Simulation summary

* Sn$_4$GeSeTe$_4$ (R3m): PW91 formation energy -0.31 eV/atom